Computed values

MnIr₂NiAl₄ [Cmmm, orthorhombic] by RPBE -> DOS within ~0.4 eV of EF 0.436 states/eV per atom, spin polarisation near the Fermi level -34.06 %, maximum site-projected spin moment 1.242 μ_B
SrLaCuO₄ [Cmmm, orthorhombic] by LDA+U -> calculated bandgap energy 0.00 eV
CdZn4Te5 [I-4m2], at 4 GPa by PET-OMat-S (machine-learned potential) -> cell volume per atom 28.4 Å^3/atom
Fe₃Co₂Ni [Cmmm, orthorhombic], biaxially strained by -0.75% in the (010) plane by PBE -> net magnetic moment μ 2.05 Bohr magnetons per atom
Cu₂GaAlSe₄ [I-4, tetragonal] by LDA -> formation energy per atom -0.49 eV/atom
Ga2Si2O7 [Fd-3m], at 6 GPa by HSE03 -> calculated bandgap energy 3.29 eV
Hg₁₀SSe₈Te [Cm, monoclinic] by PET-MAD-S 1.6 (machine-learned potential) (remark: without LO-TO splitting) -> highest optical phonon frequency at Γ 230 cm^-1
In₃Ga₂AlP₆ [Cm, monoclinic], biaxially strained by +2.25% in the (001) plane by LDA -> cell volume per atom 22.7 Å^3/atom
V2WNb2C5 [R-3m], -1% biaxial strain in the (0001) plane by PET-OMAD-S (machine-learned potential) -> total energy per atom referenced to zero strain 2.969 meV per atom, ⟨σ∥⟩ (tension positive) -4.867 GPa
Sn₂GeSiO₈ [I-4, tetragonal], biaxially strained by -0.75% in the (100) plane by rigid-ion Morse (force field) -> total energy per atom referenced to zero strain 0.463 meV per atom, ⟨σ∥⟩ (tension positive) -1.352 GPa
MgHgZn₂O₄ [P3m1, trigonal] by MACE-MPA-0 (machine-learned potential) (remark: without LO-TO splitting) -> highest optical phonon frequency at Γ 544 cm^-1
AuSn₂Sb₂ [P-3m1, trigonal], at p = 2 GPa by PBE -> cell parameter a 3.349 Å, lattice parameter c 25.80 Å, density ρ 8.986 g/cm3, ⟨dNN⟩ 3.137 Å